At the DFT-r2SCAN level, La2Ru (Pnma) (remark: metallic, and in good metals electrons carry most of the heat) shows a bulk modulus divided by modulus of rigidity of 2.68, a longitudinal wave velocity of 3.07 km/s, a S-wave velocity VS of 1.53 km/s, an average sound velocity of 1.72 km/s, a Debye temperature of 169 K and an amorphous limit of the lattice thermal conductivity of 0.37 W/mK.

According to r²SCAN+U+rVV10, KTi₂Cl₆ (C2/m) has a bulk modulus divided by modulus of rigidity of 2.23, a longitudinal wave velocity of 3.92 km/s, a S-wave velocity VS of 2.08 km/s, an average sound velocity of 2.32 km/s, a Debye temperature of 231 K and an amorphous limit of the lattice thermal conductivity of 0.50 W/mK.

At the DFT-r2SCAN level, Sr₃LaIn₂ (Pmc2₁) (remark: metallic, and in good metals electrons carry most of the heat) shows a bulk modulus divided by modulus of rigidity of 1.97, a longitudinal wave velocity of 3.01 km/s, a S-wave velocity VS of 1.66 km/s, an average sound velocity of 1.85 km/s, a Debye temperature of 165 K and an amorphous limit of the lattice thermal conductivity of 0.32 W/mK.

At the DFT-r2SCAN level, YTaO₂(TeO₃)₂ (Cmce) shows a bulk modulus divided by modulus of rigidity of 1.66, a longitudinal wave velocity of 4.72 km/s, a S-wave velocity VS of 2.73 km/s, an average sound velocity of 3.03 km/s, a Debye temperature of 375 K and an amorphous limit of the lattice thermal conductivity of 0.98 W/mK.

According to DFT-r2SCAN, Sm₂Cu(SO₄)₂(TeO₃)₂ (P1̄) has a bulk modulus divided by modulus of rigidity of 1.69, a longitudinal wave velocity of 4.37 km/s, a S-wave velocity VS of 2.51 km/s, an average sound velocity of 2.79 km/s, a Debye temperature of 346 K and an amorphous limit of the lattice thermal conductivity of 0.91 W/mK.

At the DFT-r2SCAN level, LaAuGa₂ (Cmcm) (remark: metallic, and in good metals electrons carry most of the heat) shows a bulk modulus divided by modulus of rigidity of 2.12, a longitudinal wave velocity of 4.00 km/s, a S-wave velocity VS of 2.15 km/s, an average sound velocity of 2.41 km/s, a Debye temperature of 255 K and an amorphous limit of the lattice thermal conductivity of 0.59 W/mK.

At the DFT-r2SCAN level, CaSeO₄ (Cmcm) shows a bulk modulus divided by modulus of rigidity of 2.11, a longitudinal wave velocity of 5.25 km/s, a S-wave velocity VS of 2.83 km/s, an average sound velocity of 3.16 km/s, a Debye temperature of 391 K and an amorphous limit of the lattice thermal conductivity of 1.0 W/mK.

At the DFT-r2SCAN level, La4Ni3Au (Pmm2) (remark: metallic, and in good metals electrons carry most of the heat) shows a bulk modulus divided by modulus of rigidity of 4.11, a longitudinal wave velocity of 3.19 km/s, a S-wave velocity VS of 1.37 km/s, an average sound velocity of 1.55 km/s, a Debye temperature of 159 K and an amorphous limit of the lattice thermal conductivity of 0.40 W/mK.